Computed values

When the Cr-Au compound CrAu4 (I4/m) is calculated with DFT-r2SCAN, the Cr 3d partial density of states at the Fermi level per eV per Cr atom is 0.40 and the Au 5d partial density of states at the Fermi level per eV per Au atom is 0.056. When CsAgTiO3 (C2/c) is calculated with DFT-r2SCAN, the mean atomic volume is 19 Å3/atom.